harmonic transition-state theory on RPBE//rev-vdW-DF2 predicts that Ir(CH2CHCH2)3* dissociation to Ir(CH2CHCH2)2(CH2CHCH)* + H* on NH/Ir(111) with 3.7 NH species/nm² (A = 1.61 nm²) (remark: the layer rearranges into a lower form than its reference; counts from the reactant's rearranged layer; the top may be too high, as its layer is in a higher form than the reactant's; the search may have missed a lower arrangement of the layer; the barrier may be far too high, as the top wasn't joined to the reactant; the barrier may be too low, as DFT didn't follow the whole path; no saddle, as the path falls straight to the products; may be too fast, as any rise to the separated fragments isn't counted; the reactant is unbound in this method, so this means little) has a log10 of the forward rate constant in s⁻¹ (200 °C) of -2.4, a log10 of the forward rate constant in s⁻¹ (300 °C) of 0.2 and a log10 of the forward rate constant in s⁻¹ (400 °C) of 2.1.

harmonic transition-state theory on RPBE//rev-vdW-DF2 gives the reaction Ni(iPr-amd)* + H* → Ni* + HiPr-amd* on Al-terminated NiAl(100) (HiPr-amd: N,N'-diisopropylacetamidine, iPr-amd: N,N'-diisopropylacetamidinate) a log10 of the forward rate constant in s⁻¹ (200 °C, per site at unit coverages) of -0.1, a log10 of the forward rate constant in s⁻¹ (300 °C, per site at unit coverages) of 2.2, a log10 of the forward rate constant in s⁻¹ (400 °C, per site at unit coverages) of 3.9 and a log10 of the backward rate constant in s⁻¹ (300 °C, per site at unit coverages) of 3.8.

harmonic transition-state theory on r2SCAN+rVV10//rev-vdW-DF2 gives MoO2I2* dissociation to MoO2I* + I* on C2H5/Mo(110) with 3.6 C2H5 species/nm² (A = 1.12 nm²) (remark: the same calculation in rev-vdW-DF2 missed its lab check on clean surfaces' barriers; the layer rearranges into a higher form than its reference, and a lower one may exist; no saddle, as the path falls straight to the products; may be too fast, as any rise to the separated fragments isn't counted) a log10 of the forward rate constant in s⁻¹ (200 °C) of 11.7, a log10 of the forward rate constant in s⁻¹ (300 °C) of 11.9, a log10 of the forward rate constant in s⁻¹ (400 °C) of 12.0 and a log10 of the reaction probability per collision from the gas (300 °C, if the layer doesn't block it) of 0.0.

harmonic transition-state theory on optB88-vdW//rev-vdW-DF2 gives the reaction RhCl(PF3)2* → Rh(PF3)2* + Cl* on Rh(111) precovered with 5.1 O per nm² (1.57 nm² cell) (remark: the same calculation in rev-vdW-DF2 missed its lab check on clean surfaces' barriers; the barrier may be too high, as the path starts above the reactants' lowest state; may be too fast, as any rise to the separated fragments isn't counted) a log10 of the forward rate constant in s⁻¹ (200 °C) of 8.2, a log10 of the forward rate constant in s⁻¹ (300 °C) of 9.0, a log10 of the forward rate constant in s⁻¹ (400 °C) of 9.6 and a log10 of the reaction probability per collision from the gas (300 °C, if the layer doesn't block it) of 0.0.

harmonic transition-state theory on RPBE//rev-vdW-DF2 gives SiH(CH3)3* dissociation to Si(CH3)3* + H* on CH3/Ru(0001) with 5.9 CH3 species/nm² (A = 1.02 nm²) (remark: an adsorbed state may be short-lived; may be too fast, as any rise to the separated fragments isn't counted; the reactant is unbound in this method, so this means little) a log10 of the forward rate constant in s⁻¹ (200 °C) of 3.2, a log10 of the forward rate constant in s⁻¹ (300 °C) of 4.6 and a log10 of the forward rate constant in s⁻¹ (400 °C) of 5.6.

harmonic transition-state theory on r2SCAN+rVV10//rev-vdW-DF2 predicts that the reaction Si3H8* → SiH3SiH2SiH2* + H* on Si-terminated PtSi(011) (axes b < a < c) precovered with 4.4 PF3 per nm² (A = 1.58 nm²) (remark: the same calculation in rev-vdW-DF2 missed its lab check on clean surfaces' barriers; the layer has a lower arrangement that the search missed; the search may have missed a lower arrangement of the layer; the saddle is mainly another motion than the bond's breaking) has a log10 of the forward rate constant in s⁻¹ (200 °C) of 7.5, a log10 of the forward rate constant in s⁻¹ (300 °C) of 8.0, a log10 of the forward rate constant in s⁻¹ (400 °C) of 8.4 and a log10 of the reaction probability per collision from the gas (300 °C, if the layer doesn't block it) of -4.7.

harmonic transition-state theory on r2SCAN+rVV10//rev-vdW-DF2 predicts that the elementary step Ti(CH2)(CH3)* → Ti(CH3)* + CH2* over Si/Ti-terminated C54-TiSi2(131) with lattice axes ordered a < b < c (remark: the same calculation in rev-vdW-DF2 missed its lab check on barriers; the saddle has no imaginary mode on a rigid slab) has a log10 of the forward rate constant in s⁻¹ (200 °C) of 4.4, a log10 of the forward rate constant in s⁻¹ (300 °C) of 5.7, a log10 of the forward rate constant in s⁻¹ (400 °C) of 6.7 and a log10 of the backward rate constant in s⁻¹ (300 °C, per site at unit coverages) of 9.1.

harmonic transition-state theory on rev-vdW-DF2 gives the surface step AlCl2* + CuI* → AlCl2I* + Cu* on the Al/Cu-terminated (101) surface of θ-CuAl2 (remark: this method missed its lab check on barriers; the saddle is only one stage's, and another may be higher; DFT didn't follow the whole path) a log10 of the forward rate constant in s⁻¹ (200 °C, per site at unit coverages) of 9.8, a log10 of the forward rate constant in s⁻¹ (300 °C, per site at unit coverages) of 10.1, a log10 of the forward rate constant in s⁻¹ (400 °C, per site at unit coverages) of 10.4 and a log10 of the backward rate constant in s⁻¹ (300 °C, per site at unit coverages) of 10.8.

harmonic transition-state theory on optB88-vdW//rev-vdW-DF2 predicts that the elementary step CH3C(C)CH* → CH3CC* + CH* on RuAl(110) with mixed Al/Ru termination (remark: the same calculation in rev-vdW-DF2 missed its lab check on barriers) has a log10 of the forward rate constant in s⁻¹ (200 °C) of 5.5, a log10 of the forward rate constant in s⁻¹ (300 °C) of 6.8, a log10 of the forward rate constant in s⁻¹ (400 °C) of 7.8 and a log10 of the backward rate constant in s⁻¹ (300 °C, per site at unit coverages) of 3.1.

harmonic transition-state theory on optB88-vdW//rev-vdW-DF2 predicts that the reaction MoCp2* + H* → Mo(Cp)* + CpH* on Si-terminated Mo3Si(110) (remark: the same calculation in rev-vdW-DF2 missed its lab check on barriers; an adsorbate's ring lies on the surface, and has nearly left its metal; the saddle is only one stage's, and another may be higher; DFT didn't follow the whole path) has a log10 of the forward rate constant in s⁻¹ (200 °C, per site at unit coverages) of 7.6, a log10 of the forward rate constant in s⁻¹ (300 °C, per site at unit coverages) of 8.7 and a log10 of the forward rate constant in s⁻¹ (400 °C, per site at unit coverages) of 9.4.

harmonic transition-state theory on RPBE//rev-vdW-DF2 gives cleavage of hydrogen from surface-bound CH3CCH3, with CH3CCH2 and H both staying adsorbed, on Ni2Al3(10-11) terminated by aluminum a log10 of the forward rate constant in s⁻¹ (200 °C) of 2.1, a log10 of the forward rate constant in s⁻¹ (300 °C) of 4.0, a log10 of the forward rate constant in s⁻¹ (400 °C) of 5.4 and a log10 of the backward rate constant in s⁻¹ (300 °C, per site at unit coverages) of 5.4.

harmonic transition-state theory on optB88-vdW//rev-vdW-DF2 predicts that the reaction NiCp(NO)* → Ni(Cp)* + NO* on Ni/Si-terminated NiSi(111) precovered with 4.3 I per nm² (1.16 nm² cell) (remark: the same calculation in rev-vdW-DF2 missed its lab check on clean surfaces' barriers; the layer rearranges into a higher form than its reference, and a lower one may exist; a lower path, on which other bonds change too, may exist; may be too fast, as any rise to the separated fragments isn't counted) has a log10 of the forward rate constant in s⁻¹ (200 °C) of 5.4, a log10 of the forward rate constant in s⁻¹ (300 °C) of 6.7, a log10 of the forward rate constant in s⁻¹ (400 °C) of 7.5 and a log10 of the reaction probability per collision from the gas (300 °C, if the layer doesn't block it) of 0.0.